Simulation summary

Crystal	Symmetry	System	Method	Remark	Result	experiment
BiAsO4	P21/m	-	r2SCAN+rVV10	-	enthalpy of formation -1.47 eV per atom	BiAsO4 (phase not stated): formation enthalpy -1.3736 eV/atom (298.15 K)
tetragonal Bi2Ca3O8	I41/a	(112) facet	r2SCAN meta-GGA	-	γ_surf 0.93 J m⁻²	-
rhombohedral MgPo	R-3m	-	r2SCAN+rVV10	-	average volume per atom 28.4 Å^3/atom	-
orthorhombic Cs3PO4	Pnma	-	r2SCAN meta-GGA	-	ε_s 8.5	-
rhombohedral Sb3Te4	R-3m	-	vdW-DF-cx	-	crystal density 6.63 g cm⁻³; formation energy with respect to competing phases 46 meV/atom; electronic density of states at the Fermi level N(E_F) 0.50 per eV per atom	-
hexagonal BiSc	P63/mmc	-	r2SCAN meta-GGA	-	modulus of elasticity in shear 38 GPa; Young's modulus 96 GPa	-
tetragonal CuNaKAsSe4	I-4	-	r2SCAN+rVV10	-	enthalpy of formation -0.66 eV per atom	-
LiLaMg2	Fm-3m	(110) surface	r2SCAN meta-GGA	-	γ_surf 0.73 J m⁻²	-
CsCuAuNbTe4	Pna21	-	r2SCAN+rVV10	-	bulk elastic modulus 22 GPa	-
tetragonal ReMo4Si3	I4/mcm	-	r2SCAN meta-GGA	-	average volume per atom 14.1 Å^3/atom	-
monoclinic Fe2SrO4	P21	temperature: 300	HSE06 hybrid DFT	without scattering by spins	maximum directional lattice thermal conductivity κ_lat at room temperature (BTE with HSE06 force constants) 1.85 W m-1 K-1; κ_L,avg (300 K, isotopically pure, BTE, HSE06) 1.64 W m-1 K-1; κ_lat (a axis, 300 K, HSE06 BTE) 1.73 W m-1 K-1; lattice thermal conductivity along the b axis at room temperature from the Boltzmann transport equation with HSE06 1.47 W m-1 K-1; BTE-predicted c-direction phonon thermal conductivity κ_ph at room temperature in HSE06 1.69 W m-1 K-1	-
zinc-blende HgTe	-	-	derived from Boltzmann transport at a constant relaxation time (r2SCAN's bands fitted to HSE06's, with spin-orbit coupling), and from Boltzmann transport with scattering in proportion to the density of states (r2SCAN's bands fitted to HSE06's, with spin-orbit coupling)	-	undoped Seebeck coefficient at room temperature on which both scattering models agree -61 μV/K	-
orthorhombic GaLi2GeO3N	Pmn21	-	an optimally tuned hybrid (PBE-based, with a spin-orbit correction)	-	calculated difference between the minimum direct gap and the fundamental gap with the optimally tuned hybrid functional 0.07 eV	-
HoCuAsO	P4/nmm	-	r2SCAN meta-GGA	4f moments left out	magnetization M 0.00 μB/atom	-
NaAgSb2	Pna21	temperature: 900, carriers: electrons, doping: 19	AMSET, without screening, in r2SCAN with spin-orbit coupling	-	n-type Seebeck coefficient S (10¹⁹ cm⁻³, 900 K, AMSET) -493 μV/K	-
Ta7Mo2Ga3	P42/mmc	-	r2SCAN meta-GGA	-	average volume per atom 16.7 Å^3/atom	-